Calculated properties

gaseous GeH(NH2)3, name: triaminogermane / binary-encounter-Bethe (BEB) theory on Hartree-Fock orbitals with an ωB97M-V threshold (remark: not checked against measurements) / maximum of the total ionization cross section σ_ion(E) for electron collisions: 11.1 Å² / electron energy E_max at peak ionization cross section: 76 eV
gaseous Al(OAc)2, name: bis(acetato)aluminium / binary-encounter-Bethe (BEB) theory on Hartree-Fock orbitals with an ωB97M-V threshold (remark: not checked against measurements) / maximum of the total ionization cross section σ_ion(E) for electron collisions: 15.7 Å² / electron energy E_max at peak ionization cross section: 86 eV
gaseous Ru(OAc)2, name: bis(acetato)ruthenium / binary-encounter-Bethe (BEB) theory on Hartree-Fock orbitals with an ωB97M-V threshold (remark: not checked against measurements; Hartree-Fock's electronic state may differ from DFT's) / maximum of the total ionization cross section σ_ion(E) for electron collisions: 18.1 Å² / electron energy E_max at peak ionization cross section: 92 eV
gaseous OCH2CF3, name: 2,2,2-trifluoroethoxyl radical / binary-encounter-Bethe (BEB) theory on Hartree-Fock orbitals with an ωB97M-V threshold / maximum of the total ionization cross section σ_ion(E) for electron collisions: 7.44 Å²
gaseous H2, name: hydrogen / binary-encounter-Bethe (BEB) theory on Hartree-Fock orbitals with an ωB97M-V threshold / maximum of the total ionization cross section σ_ion(E) for electron collisions: 0.908 Å²
gaseous MoCl(OH), name: chloro(hydroxo)molybdenum / binary-encounter-Bethe (BEB) theory on Hartree-Fock orbitals with an ωB97M-V threshold (remark: not checked against measurements; Hartree-Fock's electronic state may differ from DFT's) / maximum of the total ionization cross section σ_ion(E) for electron collisions: 9.81 Å² / electron energy E_max at peak ionization cross section: 76 eV
gaseous OsO, name: osmium monoxide / binary-encounter-Bethe (BEB) theory on Hartree-Fock orbitals with an ωB97M-V threshold (remark: not checked against measurements; its ionization threshold is unsure; Hartree-Fock's electronic state may differ from DFT's; a ground state's spin is unsure; spin-contaminated; lacks the spin-orbit correction) / maximum of the total ionization cross section σ_ion(E) for electron collisions: 6.91 Å² / electron energy E_max at peak ionization cross section: 76 eV
gaseous SO2Cl2, name: sulfuryl chloride / binary-encounter-Bethe (BEB) theory on Hartree-Fock orbitals with an ωB97M-V threshold (remark: not checked against measurements) / maximum of the total ionization cross section σ_ion(E) for electron collisions: 10.2 Å² / electron energy E_max at peak ionization cross section: 86 eV